DFT results

We ran rev-vdW-DF2//r²SCAN+rVV10 on the etch step (*Si)2(*SiH)Si(OH) + H2O(g) → (*Si)2Si(OH)2 + *SiH2 (H2O breaking the Si-Si dimer bond) on silicon (100)-(2×1) with a single hydrogen on each dimer atom (1.18 nm^2 surface supercell) (remark: not checked against measurements) and found that its adsorption energy before reaction (negative if bound) is -0.41 eV and its reaction energy (from the separated reactants to the product) is -0.99 eV.
We ran rev-vdW-DF2//r²SCAN+rVV10 on the etch step (*O)SiF3 + HBr(g) → *OH + SiBrF3(g) (HBr breaking the last Si-O back bond; once the site has reacted with 1 HF) on α-quartz SiO2(0001) with 9.7 geminal silanols per nm² (1.44 nm² cell) (remark: not checked against measurements) and found that its adsorption energy before reaction (negative if bound) is -0.24 eV, its reaction energy (from the separated reactants to the separated products) is 0.23 eV, its reaction energy (from the separated reactants to the adsorbed products, before desorption) is -0.15 eV and its desorption energy of the gaseous product is 0.38 eV.